First-principles data

PBE+U predicts that Gd2PrTa2C6 (space group I4/mmm) has a mean atomic volume of 16.0 Å^3/atom.